Computed values

InGaP2 (Pmc2_1, orthorhombic), (1 1 0)-oriented surface, 10.3 Å film | BLYP+D3(BJ) | ionization energy 4.82 eV
Sc3Sb2Te (C2/m, monoclinic), Sn_Sb, 1 in 10 | HSEsol | density of states within about 0.4 eV of the Fermi level 0.270 states/eV per atom
NaGeCl3 (R3c, rhombohedral), Va_Cl^{0}, 30-atom cell | r2SCAN50 (remark: doubtful) | calculated widest gap near the Fermi level 4.665 eV
Au5Ag2In6Sb2 (P1, triclinic), Va_Au^{0} (site 4 of 5), 30-atom cell | HSE06 | density of states within about 0.4 eV of the Fermi level 0.281 states/eV per atom
Ca2Au4AgAl3 (C222, orthorhombic), Cu_Au (site 2 of 3), 1 in 12 | GGA-PBEsol | density of states within about 0.4 eV of the Fermi level 0.412 states/eV per atom
CdHg3S2Te2 (R3m, rhombohedral), (11-20)-oriented surface, 8.7 Å film | HISS | calculated smallest direct gap 1.892 eV
AgIn3Sn2S8 (R3m), P substituting for Sn (6-fold site), 1 in 4 | HSE06 | density of states within about 0.4 eV of the Fermi level 0.087 states/eV per atom
L12 Fe3Ga (Pm-3m), In substituting for Ga, 1 in 8 | r2SCAN+rVV10 | substitution energy 1.27 eV
In3Ga5P7As (Pmm2, orthorhombic), Zn_Ga (site 4 of 5), 1 in 10 | WC (remark: doubtful: it includes the strain energy of another functional's geometry) | substitution energy 0.88 eV
La6Pt4CuAuIn6 (P-62m, hexagonal) | GGA-PBEsol | calculated band gap 0.00 eV
TiSb4 (Cmmm, orthorhombic) | GGA-PBEsol | bulk modulus 55 GPa
Cu2InGaO4 (Imm2, orthorhombic), P_O (site 4 of 4), 1 in 16 | r2SCAN+rVV10 (remark: doubtful: the run may have ended in a false, metastable or unconverged electronic or spin state) | net spin moment of the cell 0.125 μB | largest spin moment on one atom 0.023 μB
Rb2NiCl5 (I4mm, tetragonal), (1 0 0)-oriented surface, 14.1 Å film | LDA | ionization energy 6.29 eV
Ti2In3 (P4/m, tetragonal), (1 1 0)-oriented surface, 9.5 Å film | r²SCAN | density of states within about 0.2 eV of the Fermi level 0.885 states/eV per atom
Cd5Hg2Te7 (Cm), neutral Hg-on-Te antisite (site 6 of 7), 42-atom cell, from the pure elements | PET-OMat-S (machine-learned potential) | formation energy 2.28 eV
Mg2Cd4SSe5 (Pm, monoclinic), Sb_Se (site 1 of 5), 1 in 10 | mBEEF | calculated widest gap near the Fermi level 1.056 eV | calculated gap between filled and empty levels 0.000 eV
SnGe3O8 (P2/m, monoclinic), N_O (site 3 of 4), 1 in 32 | GGA-PBEsol | net spin moment of the cell 1 μB | largest spin moment on one atom 0.660 μB
LaNi3Cu2 (P6/mmm), Co substituting for Cu, 1 in 12 | r²SCAN | density of states within about 0.4 eV of the Fermi level 0.673 states/eV per atom | spin polarisation near the Fermi level -18.93 % | net spin moment of the cell 2.893 μB | largest spin moment on one atom 1.629 μB
SrZn (Pnma, orthorhombic), Va_Zn^{0}, 32-atom cell | HSE06 | density of states within about 0.4 eV of the Fermi level 0.732 states/eV per atom
Sr3ScTa2O9 (P-3m1, trigonal), Va_Sr^{0} (site 2 of 2), 30-atom cell, from the pure elements | BEEF-vdW (remark: doubtful: it includes the strain energy of another functional's geometry) | formation energy 1.47 eV
lithium oxide (P4_2/mnm, tetragonal) | LDA (remark: doubtful: it includes the strain energy of another functional's geometry) | formation energy -1.96 eV/atom; vs lab value: Li2O (fluorite type, Fm-3m): formation enthalpy = -142.4 kcal/mol (298 K)
Cd3ZnSe2Te2 (Pmm2, orthorhombic), In_Cd (site 1 of 3), 1 in 12 | GGA-PBEsol | substitution energy 0.82 eV
MoSeTe (Imm2, orthorhombic), Bi_Se (site 2 of 2), 1 in 8 | LDA (remark: doubtful: the moment doesn't fit the electron count, so bands are partly filled on this k-mesh) | net spin moment of the cell 0.756 μB | largest spin moment on one atom 0.149 μB
RuPtNi2Al4 (P4mm, tetragonal) | r2SCAN+rVV10 | volume 12.7 Å³/atom
CaNiSi2 (P6_3/mmc, hexagonal), (11-20)-oriented surface, 7.7 Å film | rMS-RPBEl | work function 3.75 eV
Sc3Te4 (C2/m), (110) surface, 11.6 Å film | r²SCAN | surface energy 0.59 J/m2
La2PdIn2 (C2/m, monoclinic) | GGA-PBEsol | calculated band gap 0.00 eV
NpAs2 (P4/nmm), (100) surface, 3.9 Å film | LDA (remark: doubtful: it includes the strain energy of another functional's geometry) | surface energy 1.47 J/m2
Zr2InN (P2_1/m, monoclinic), P_N, 1 in 8 | mBEEF | density of states within about 0.4 eV of the Fermi level 0.517 states/eV per atom
CrB (Cmcm), (100) surface, 4.3 Å film | HSE06 | work function 4.38 eV; vs lab value: CrB (Cmcm): work function = 3.03 eV (298 K)
Ca4PtAu (C2/c, monoclinic), (0 0 1)-oriented surface, 8.2 Å film | r²SCAN | surface energy 0.73 J/m2
Ta3MoN2 (P3m1, trigonal), C_N (next to 6 Ta), 1 in 8 | AM05 | density of states within about 0.4 eV of the Fermi level 0.495 states/eV per atom